Task: estimate the DFT-PBEsol result for a suspended (111)-oriented film, 0.68 nm in thickness, of Pt (Fm$\bar{3}$m) (3 atomic layers, with 7.5 Cl atoms/nm² adsorbed in an ordered layer on the top face) (remark: not checked against measurements; the adsorbed atoms are so close that they probably repel and overlap).
Answer: adsorption energy per Cl atom relative to ½ Cl$_2$ (negative = bound, no ZPE) -1.04 eV